Crystal  System  Theory  Remark  Result
amorphous In-Ga-Zn oxide (In:Ga:Zn = 5:1:3)  O atom (bonded to 2 In and 2 Zn; to 2 In and 3 Zn without the defect; 3.06 Å from the defect) at interstitial H (charge -1; as a hydroxyl; nearest metals Zn at 2.6 Å, In at 2.6 Å, Zn at 3.0 Å, In at 3.0 Å and In at 3.2 Å)  r²SCAN  not checked against measurements; a learned potential made the glass; it may ionize in a larger cell; metals trap two of the electrons, and in HSE06 such forms are almost never as stable as charge +1; includes a lasting rearrangement of the glass; without the cell's charged background, about 0.2 eV higher per unit of positive charge; with the core hole its sign may differ  initial-state contribution to the O 1s binding energy shift from the average over O atoms in the defect-free film -0.09 eV; defect-induced initial-state shift in the O 1s binding energy of the same atom 0.14 eV
ring-C6 adsorbed on Ni-terminated δ-Ni2Si(100) (axes b < a < c)  ring-C6: a ring of bare carbon atoms  rev-vdW-DF2  -  Bader charge on the adsorbate (net) -2.04 e; adsorption-induced work function change at a coverage of one adsorbate per 1.05 nm² 0.33 eV; highest unscaled harmonic adsorbate frequency ω<sub>max</sub> 1358 cm^-1
gas-phase dissociative electron attachment e⁻ + (CH2SiH2)2 → C2H7Si2⁻ (SMILES [CH]1[SiH2]C[SiH2]1) + H  parent molecule: 1,3-disilacyclobutane  B2GP-PLYP-D3(BJ)//ωB97X-D3(BJ)  not checked against measurements  thermodynamic threshold (T = 0 K) 2.38 eV
reaction of adsorbed HCl with adsorbed O to give adsorbed OH and adsorbed Cl on the (111) surface of NiSi terminated by both Ni and Si  -  RPBE//rev-vdW-DF2  not checked against measurements  reaction energy for separately adsorbed reactants and products -1.47 eV
amorphous HfO<sub>2</sub> with 6.7 OH/nm²  N,N-dimethylaniline adsorbed, 1.19 nm² of surface per supercell  ωB97M-V//r²SCAN+rVV10  not checked against measurements; one patch of a glass that a learned potential made  molecular adsorption energy (negative if bound) -1.39 eV
HF-induced splitting of Si(OSiH<sub>3</sub>)<sub>2</sub>(OCH<sub>3</sub>)-OSiH<sub>3</sub> (SiO<sub>2</sub> model cluster) at its Si–O bond with H<sub>3</sub>O⁺ as co-reactant under aqueous conditions  3 extra explicit H2O, [preassociated etchant] = 1 M, associative mechanism  PBE0-D3(BJ)/SMD//B3LYP-D4  this method missed its lab check  product-complex free energy at 25 °C, referenced to the free reactants 22.4 kJ/mol
gaseous zirconium tetrabromide (ZrBr4)  Br atom (bonded to Zr; one of 4 alike), gas phase, single molecule  HSE06 ΔSCF on r²SCAN+rVV10 geometries  its lab check passed, but lacked some of these elements  Br 3d5/2 BE (vs. E<sub>vac</sub>, one-point calibration to experiment) 76.10 eV; Br 3d5/2 core-electron binding energy shift (ΔCEBE) relative to Br bound to H in an isolated HBr molecule -1.26 eV
amorphous InGaZnO_x (In/Ga/Zn molar ratio 3/2/1)  O atom (bonded to 2 In, 1 Ga and 1 Zn; 3.86 Å from the defect) at interstitial H (charge -1; as H on metal; nearest metals In at 1.7 Å, In at 2.0 Å, Ga at 2.6 Å, Ga at 2.7 Å and Ga at 3.5 Å)  LAK on r²SCAN geometries  such values missed their lab check; a learned potential made the glass; usually not the lowest form at this charge  ¹⁷O quadrupolar coupling constant C_Q -1.98 MHz